First-principles data

Q: What does r²SCAN+rVV10 give for AgIn2AsS2 [I-4m2]?
A: The total magnetic moment per atom is 0.00 μB per atom.

Task: estimate the DFT (r2SCAN) result for Nb15Al3Sn2 [R32].
Answer: total magnetic moment per atom 0.00 μB per atom

Q: What does DFT (r2SCAN) give for Li3Mn4CuP4 [P4/nmm]?
A: The total magnetic moment per atom is 0.00 μB per atom.

Q: What does DFT (r2SCAN) give for SrW5Si3 [P4mm]?
A: The total magnetic moment per atom is 0.00 μB per atom.

Task: estimate the hybrid DFT (HSE06) result for TiSi7C8 [P3m1].
Answer: total magnetic moment per atom 0.00 μB per atom

Task: estimate the DFT (r2SCAN) result for CsCl-type cadmium monoxide.
Answer: total magnetic moment per atom 0.00 μB per atom

Q: What does DFT (r2SCAN) give for NaAgCuAuS2 [I-4m2]?
A: The total magnetic moment per atom is 0.00 μB per atom.

Task: estimate the DFT (r2SCAN) result for MgMnO2 [R-3m].
Answer: total magnetic moment per atom 0.00 μB per atom

Q: What does r²SCAN+rVV10 give for CoPt2IrTe6 [Pmn2_1]?
A: The total magnetic moment per atom is 0.02 μB per atom.

Q: What does DFT (r2SCAN) give for InAl3O6 [Pbca]?
A: The total magnetic moment per atom is 0.00 μB per atom.

Q: What does DFT (r2SCAN) give for Sc5Co2Pd4Sn2Sb3 [I-4m2] (remark: the magnetic order is undecided)?
A: The total magnetic moment per atom is 0.00 μB per atom.

Task: estimate the r²SCAN+rVV10 result for YScHfSe5 [P2/c].
Answer: total magnetic moment per atom 0.00 μB per atom

Q: What does DFT (r2SCAN) give for Ru2Cu3 [P2/m]?
A: The total magnetic moment per atom is 0.00 μB per atom.

Q: What does DFT (r2SCAN) give for YTh3Cr8Al6C6 [Cm]?
A: The total magnetic moment per atom is 0.00 μB per atom.

Q: What does DFT (r2SCAN) give for Ta5N3 [P321]?
A: The total magnetic moment per atom is 0.00 μB per atom.

Task: estimate the r²SCAN+U result for GaVO3 [Pna2_1].
Answer: total magnetic moment per atom 0.00 μB per atom